At the MACE-MPA-0 (machine-learned potential) level, orthorhombic Nb2CN (Imm2) shows a volume per atom of 11.3 Å³/atom.
At the SevenNet-0 (machine-learned potential) level, trigonal FeCoNi(11-20) (P3m1) (4.9 Å film) shows a surface energy σ of 2.08 J/m^2.
According to DFT (r2SCAN), monoclinic ordered Hf0.625Zr0.375Si (C2) (remark: doubtful: it includes the strain energy of another functional's geometry) has an energy of mixing ΔE_mix (reference states: ZrSi and HfSi, both in space group Cmcm) of 1.462 meV atom⁻¹.
At the DFT-PBE level, a substitutional Nb impurity at the vanadium site (Nb_V) in monoclinic VMoC (Cm) (under +1% of biaxial strain in the (11-20) plane, 12.5% Nb) shows an average DOS within approximately ±0.4 eV of the Fermi level of 0.505 states/eV per atom.